Computed values

| formula | space group | case | functional | result |
|---|---|---|---|---|
| AcCuTeO6 | P312, No. 149 | +3.6% shear strain between [11-20] and [0001] | AM05 | magnetic moment 0.22 μB/atom |
| NbTiB4 | P6/mmm, No. 191 | - | DFT-HSE06 | calculated band gap 0.00 eV |
| CdHgZn3S5 | Imm2, No. 44 | - | DFT-r2SCAN | calculated smallest direct gap 1.519 eV |
| Ta2Nb2Ru | I4/mmm, No. 139 | - | DFT-HSE06 | density of states within about 0.4 eV of the Fermi level 0.480 states/eV per atom |
| Sn2WMoSe8 | P3m1, No. 156 | on the lattice of Sn2WMoS8 | v2-sregTM | density of states within about 0.4 eV of the Fermi level 0.256 states/eV per atom |
| TiVCSi | Pmm2, No. 25 | - | r²SCAN+SOC | density of states within about 0.2 eV of the Fermi level 0.594 states/eV per atom |
| Cs2PbCl2At2 | I4/mmm, No. 139 | -2% uniaxial strain along [110] | B3LYP | calculated band gap 3.45 eV |
| BTe | P-3m1, No. 164 | - | DFT (LDA) | volume 20.2 Å³/atom |